crystal & space group & system & functional & result \\
\hline
O3 Sr1 Zr1 & Pnma, No. 62 & (100) surface plane, t$_{film}$ = 8.7 Å & PET-MAD-S 1.6 (machine-learned potential) & surface energy per unit area 1.4 J/m^2 \\
Ni3 Sn1 & P6$_3$/mmc, No. 194 & Al at the Sn position ($\mathrm{Al_{Sn}}$), 1/6 substitution & r2SCAN & DOS within ~0.4 eV of E$_F$ 0.733 states/eV per atom \\
ordered Sn$_{0.25}$Si$_{0.75}$C & P-43m, No. 215 & neutral missing Si atom ($\mathrm{v_{Si}}$), 32-atom supercell & SCAN & computed largest spacing between adjacent energy levels near the Fermi level 1.493 eV; computed occupied-unoccupied gap 0.142 eV \\
Cu1 Zr2 & - & slab model of the (001) surface, thickness t ≈ 11 Å & optB86b-vdW & computed band-gap energy 0.0 eV \\